Calculations on a nearest-neighbor Ti(In)–N(O) pair in bixbyite indium sesquioxide (S = 1/2 center of charge +1 and roughly C1 symmetry, on the In site coordinated by 6 O at 2.19 Å on average) with DFT-HSE06 (remark: this charge is never the stable one) yield a total net spin on indium atoms of 0.00 electrons, a total net spin on nitrogen atoms of 0.82 electrons, a total net spin on oxygen atoms of 0.21 electrons and a total net spin on titanium atoms of -0.03 electrons.